Si_Ga near the Al2O3/GaN(0001) interface, d = 0.9 Å into GaN, interface 1: Ga-polar GaN(0001)/Al2O3 by HISS (remark: one site in one model; shallow levels aren't counted) => charge state with the lowest formation energy at every Fermi level in the GaN gap 1 e
S_N substitutional at a three-Ga-backed N dangling-bond site near the HfO2/GaN(0001) interface, d = 1.2 Å into GaN, interface 2: N-polar GaN(000-1)/HfO2 by hybrid DFT (HSE06) (remark: one site in one model; shallow levels aren't counted) => charge state with the lowest formation energy at every Fermi level in the GaN gap 0.00 e
substitutional Ga on the Si site near the interface of SiO2 on the polar faces of GaN, GaN(000-1)/a-SiO2, N face, interface 2, 3.8 Å into a-SiO2, site coordinated by 4 O by HISS (remark: one site in one model; shallow levels aren't counted) => charge state with the lowest formation energy at every Fermi level in the GaN gap -1 e
Mg on Ga's site with added H near the interface of pseudomorphic Al0.25Ga0.75N on GaN(0001), 4.0 Å into the Al0.25Ga0.75N from interface 1, the Ga face, (0001), of GaN against Al0.25Ga0.75N by DFT (r2SCAN) (remark: one site in one model; shallow levels aren't counted) => charge state with the lowest formation energy at every Fermi level in the GaN gap 0.00 e